First-principles data

- TiSi2-type titanium digermanide: DFT (PBEsol) density of states within about 0.2 eV of the Fermi energy 0.360 states/eV per atom
- rock-salt AgCl in Fm-3m, (001) surface, 21.8 Å film: DFT (LDA) E_vac − E_VBM 5.6 eV [lab value: AgCl (Fm-3m): ionisation energy 6 eV (photoemission threshold)]